Simulation summary

YScN$_{2}$ (space group C2/m), (010) surface, 8.3-Å-thick slab; PW91; electron affinity (EA): 2.66 eV
B2 HfCo (space group Pm-3m), (110) surface, 6.7 Å film; PBE (remark: doubtful); magnetization M: 0.00 μB per atom
RuCoAl$_{2}$ (space group P4/mmm); PBEsol; lattice constant a: 2.914 Å; lattice constant c: 5.793 Å; mass density: 7.225 g/cc; mean nearest-neighbour distance: 2.505 Å; shortest interatomic contact: 2.492 Å
L10 MnGa (space group P4/mmm), (110) surface, 11.3-Å-thick slab; SevenNet-0 (machine-learned potential); specific surface energy: 1.29 J/m2
HgGaAlO$_{4}$ (space group R3m); MACE-MPA-0 (machine-learned potential); lowest zone-center optical phonon frequency (negative if imaginary): 43.71 cm⁻¹
YScInN$_{3}$ (space group I4mm), (110) surface, 7.0-Å-thick slab; r2SCAN; mean nearest-neighbour distance: 2.255 Å; z$_{max}$ − z$_{min}$ of the slab's atomic positions: 4.846 Å; shortest interatomic contact: 2.172 Å
L10 NiPd; PBE; C12: 110.6 GPa; C13: 153.7 GPa; C33: 219.3 GPa; C44: 103.9 GPa; highest spin magnetic moment among all atomic sites: 0.774 Bohr magnetons; polycrystalline Poisson's ratio ν (Hill average): 0.327
Hf$_{2}$ZrS$_{6}$ (space group C2/m), sheet, 2L; vdW-DF-cx; IP: 6.42 eV
HfZrTiN$_{3}$ (space group C2), O$_{\mathrm{N}}$ defect (site 2 of 3), sublattice concentration 1/15; PBE; near-Fermi-level density of states (DOS, window half-width ≈ 0.4 eV): 0.401 states/eV per atom
ordered InP$_{0.75}$As$_{0.25}$ (space group P1), Sn$_{\mathrm{In}}$ defect (site 1 of 4), sublattice concentration 1/16; LDA (remark: doubtful: it includes the strain energy of another functional's geometry); energy of substitution: 0.97 eV
lithium gallate (space group Pna2$_{1}$), (100) surface, 10.8-Å-thick slab; MACE-MPA-0 (machine-learned potential); specific surface energy: 1.21 J/m2
InCu$_{3}$O$_{2}$ (space group P2), (100) surface, 4.5-Å-thick slab; LDA; calculated minimum direct energy gap: 0.358 eV